Calculated properties

Al8As3Sb5 (space group Pm), Bi_Sb (site 2 of 4), 1-in-20 replacement by LDA (remark: doubtful: it includes the strain energy of another functional's geometry) -> substitutional energy 0.46 eV
Sn2Ge5Si (space group Pmm2), Sb substituting for Si, 1 in 4 by HSE06 -> calculated E_gap (HOMO-LUMO) 0.000 eV
BiMnS2Cl(010) surface (space group Pnma), 3.8 Å thick layer by HSE06 (remark: not the ground state) -> electron affinity (EA) 3.77 eV
AlGaCo2Ir2Ti2 (space group P-4m2), Mg_Ti (site 1 of 2), 1-in-8 replacement by SevenNet-l3i5 (machine-learned potential) -> substitutional energy 0.93 eV
Ni5ZrSc4(110) surface (space group P4/mmm), 8.8 Å thick layer by PET-OMat-S (machine-learned potential) -> surface energy per unit area 1.17 J/m^2
FeMn3 (space group P63/mmc) by PBEsol -> mean atomic volume 10.2 Å³ per atom
Ni3Pt2Co3 (space group P-4m2), Fe_Co (next to 2 Co, 6 Ni and 4 Pt), 1-in-12 replacement by r²SCAN -> DOS near EF (about ±0.4 eV) 0.816 states/eV per atom, DOS spin polarization near EF -66.37 %, net spin magnetic moment per cell 37.19 μ_B, maximum atom-resolved spin moment 3.177 μ_B
CoHfSi (space group Pnma), W_Hf, doped with 12.5% tungsten by PBEsol -> DOS near EF (about ±0.4 eV) 0.631 states/eV per atom
Pt2Zr2Mg (space group P4/mbm) by HSE06 -> DOS near EF (about ±0.4 eV) 0.536 states/eV per atom
Nb3Ti4(110) surface (space group I4/mmm), 4.6 Å thick layer by r²SCAN+D3(BJ) -> surface energy per unit area 2.38 J/m^2
In2PbF4 (space group I4/mmm), sheet, 1 layer by r²SCAN -> calculated Eg (direct) 3.351 eV
Ti4Cu3O12 (space group Im-3), neutral O interstitial, 38-atom cell, from the pure elements by OFR2 (remark: doubtful: it includes the strain energy of another functional's geometry) -> E_form 1.50 eV
HgZn3Se2Te2 (space group Cm) by r²SCAN -> electron band mass 0.08 m₀
Ag4SiGeTe6 (space group Cm) by SevenNet-0 (machine-learned potential) -> mean atomic volume 31.8 Å³ per atom
W2Ta3Hf3C8 (space group P2/m) by HISS+SOC (remark: doubtful: it includes the strain energy of another functional's geometry) -> energy of mixing ΔE_mix (reference states: Ta3WC4 and Hf3WC4, both in space group R-3m) -9.291 meV/atom
Ni5Mn (space group Cmmm) by HSE06 -> net magnetization 1.27 μB per atom